Q: What does DFT-PBEsol give for MnFe2Ni [I4/mmm] (+2% biaxial strain parallel to (001), zero out-of-plane strain) (remark: doubtful; without LO-TO splitting)?
A: The highest-frequency Γ mode without LO–TO splitting is 254 cm^-1.

Q: What does DFT-r2SCAN give for Cu4AlGaS6 [Cm] (+2.4% (001) biaxial strain)?
A: The N(E) within ~0.4 eV of EF is 0.536 states/eV per atom, the E_strained − E_unstrained is 9.872 meV/atom and the mean biaxial stress (tension positive) is 3.588 GPa.

Q: What does DFT-PBEsol give for LiCuGa2Se4 [I-42m] (uniaxial ε_[100] = +1%, ε⊥ = 0)?
A: The lowest q = 0 optical phonon frequency ν_opt (minus sign if imaginary) is 66.90 cm^-1.

Task: estimate the DFT-PBEsol result for NbIr3 [P6_3/mmc].
Answer: intrinsic resistivity at 300 K 8 μΩ·cm